First-principles data

* B in Si(001) at +2.5% strain under As at Δμ = −0.66 eV: VASP (PBE) surface-clearing potential -0.829 eV, average surface stress 1.73 N/m, distance to the nearest phase boundary 0.14 eV, energy change on segregation -0.320 eV